Calculated properties

Task: estimate the r2SCAN+rVV10 result for M'-GdTaO4 (001) grown on monoclinic AlNbO4 (20-1).
Answer: work of separation (WoS) 1.01 J m-2, shortest interatomic distance across the interface 2.01 Å and dipole potential step across the interface 0.14 eV

Q: What does r2SCAN+rVV10 with HSE06 band edges give for hexagonal Si3N4 (10-10) covered by cubic Ir (100) (remark: this method failed a lab check: a barrier's change between two metals on one substrate)?
A: The n-type barrier height is 3.89 eV and the p-type barrier height is 1.90 eV.